DFT results

a C dangling bond (backed by three Si) near the interface of SiO2 on 4H-SiC(1-100) (1.4 Å into the 4H-SiC from interface 2) was studied in r²SCAN (remark: one site in one model; the same calculation in HSE06 failed its lab check), where its (0/-1) charge transition level above the VBM of 4H-SiC equals 1.33 eV.